Computed values

* Cs<sub>2</sub>CoTeO<sub>6</sub> (P-3m1), temperature: 300: Boltzmann equation in the hybrid HSE06 mean width of the phonons, as a share of their frequency, at 300 K by the Boltzmann equation in HSE06 3.41 %, share of the lattice thermal conductivity that is tunnelling between modes at 300 K by the Boltzmann equation in HSE06 10.22 %
* Ru-Pt-Al compound RuPtAl<sub>2</sub> (P4/mmm), (111) slab: r2SCAN surface energy 1.97 J/m²
* β-Ga<sub>2</sub>O<sub>3</sub> (C2/m): r²SCAN+rVV10 net magnetic moment 0.00 μB per atom
* magnesium copper hydride MgCu<sub>3</sub>H (Pm-3m): linear response in PBEsol electron-phonon coupling λ 0.84